rocksalt SrO by DFT-LDA -> shear modulus (Hill average) 63.71 GPa, Young's modulus (Hill average) 158.7 GPa, elastic constant C11 207.8 GPa, elastic constant C12 51.78 GPa, elastic constant C44 55.65 GPa; vs expt.: shear modulus 59 GPa (rocksalt), Young's modulus 143 GPa (cubic, polycrystal, 293 K), C11 170 GPa (298 K), C12 43.5 GPa (cubic, single crystal, 300 K), C44 59 GPa (rock salt, single crystal)
Y3Pd2Zn4 in C2/m by PET-OMAD-S (machine-learned potential) -> shear modulus (Hill average) 27.29 GPa, Young's modulus (Hill average) 73.44 GPa, Poisson's ratio (Hill average) 0.345, longitudinal speed of sound in a polycrystal 4.011 km/s, transverse speed of sound in a polycrystal 1.950 km/s, elastic Debye temperature 244.2 K
Sc4P2Se3 in C2/m by SevenNet-0 (machine-learned potential) -> shear modulus (Hill average) 26.23 GPa, Young's modulus (Hill average) 65.81 GPa, Poisson's ratio (Hill average) 0.255, longitudinal speed of sound in a polycrystal 4.546 km/s, transverse speed of sound in a polycrystal 2.609 km/s, elastic Debye temperature 303.7 K
SrIn5O8 in F-43m by MACE-MPA-0 (machine-learned potential) -> shear modulus (Hill average) 33.02 GPa, Young's modulus (Hill average) 90.21 GPa, elastic constant C11 144.6 GPa, elastic constant C12 96.28 GPa, elastic constant C44 40.72 GPa, Poisson's ratio (Hill average) 0.366
Hf4CoSe8 in C2/m by PET-OMat-S (machine-learned potential) -> shear modulus (Hill average) 31.74 GPa, Young's modulus (Hill average) 77.90 GPa, Poisson's ratio (Hill average) 0.227, longitudinal speed of sound in a polycrystal 3.370 km/s, transverse speed of sound in a polycrystal 2.002 km/s, elastic Debye temperature 233.2 K
Co5Ni7 in C2/m by PET-OMat-S (machine-learned potential) -> shear modulus (Hill average) 98.07 GPa, Young's modulus (Hill average) 249.8 GPa, Poisson's ratio (Hill average) 0.274, longitudinal speed of sound in a polycrystal 5.892 km/s, transverse speed of sound in a polycrystal 3.289 km/s, elastic Debye temperature 493.7 K
Nb2MoSiGe5 in C2 by PET-MAD-S 1.6 (machine-learned potential) -> shear modulus (Hill average) 119.5 GPa, Young's modulus (Hill average) 282.7 GPa, Poisson's ratio (Hill average) 0.183, longitudinal speed of sound in a polycrystal 6.193 km/s, transverse speed of sound in a polycrystal 3.858 km/s, elastic Debye temperature 508.0 K
L10 NiPd in P4/mmm by EAM (force field) -> shear modulus (Hill average) 49.44 GPa, Young's modulus (Hill average) 134.1 GPa, elastic constant C11 227.2 GPa, elastic constant C12 94.83 GPa, elastic constant C13 140.9 GPa, elastic constant C33 188.5 GPa
FeGa in Pm-3m by SevenNet-0 (machine-learned potential) -> shear modulus (Hill average) 37.96 GPa, Young's modulus (Hill average) 102.4 GPa, highest zone-centre vibration of the computed cell 218.1 cm⁻¹, Poisson's ratio (Hill average) 0.349
Li3AsO4 in P-43n by SevenNet-0 (machine-learned potential) -> shear modulus (Hill average) 35.08 GPa, Young's modulus (Hill average) 88.57 GPa, elastic constant C11 120.0 GPa, elastic constant C12 33.23 GPa, elastic constant C44 30.41 GPa, Poisson's ratio (Hill average) 0.263
Ni2GeS4 in Fd-3m by DFT-LDA (remark: doubtful) -> shear modulus (Hill average) 23.72 GPa, Young's modulus (Hill average) 66.29 GPa, Poisson's ratio (Hill average) 0.397
CaRuSi3 in Cmmm by PET-OMat-S (machine-learned potential) -> shear modulus (Hill average) 43.37 GPa, Young's modulus (Hill average) 112.8 GPa, Poisson's ratio (Hill average) 0.300, longitudinal speed of sound in a polycrystal 6.109 km/s, transverse speed of sound in a polycrystal 3.265 km/s, elastic Debye temperature 411.2 K